Computed values

Compound  Symmetry  Theory  Remark  Result
Ru2CuAl  Fm-3m  RPA@r2SCAN  -  formation energy from the elements -0.1 eV atom⁻¹
V₆PtAl  Pm-3  HSE06  -  VRH Poisson's ratio 0.294; longitudinal wave velocity of the polycrystalline aggregate 6.619 km s⁻¹; transverse acoustic velocity v_T in polycrystalline form 3.573 km s⁻¹; Θ_D (elastic) 499.5 K
In₅Cu  P-3m1  r2SCAN+SOC  -  calculated energy band gap 0.0 eV
YInSe2  R-3m  PBEsol  doubtful  average electron effective mass 0.60 m_e